{"formula": "bare m-ZrO₂(001) surface", "case": "ordered monolayer of the alcohol C12H26O (R-OH → RO* + H*, R = dodecyl, H* on a surface anion), packing density 2.48 molecules/nm², 2 per supercell", "xc": "optB88-vdW on rev-vdW-DF2 geometries", "remark": "not checked against measurements; the surface may rebuild to a lower form; includes a rearrangement of the surface", "monolayer formation energy per molecule from the uncoated substrate and the vapor (negative values favorable) [eV]": -3.27}
{"formula": "clean GaN(101̄0) surface", "case": "ordered monolayer of the thiol C6H6S (R-SH → RS* + H*, R = phenyl, H* on a surface anion), packing density 3.04 molecules/nm², 1 per supercell", "xc": "r2SCAN+rVV10 on rev-vdW-DF2 geometries", "remark": "not checked against measurements", "monolayer formation energy per molecule from the uncoated substrate and the vapor (negative values favorable) [eV]": -3.26}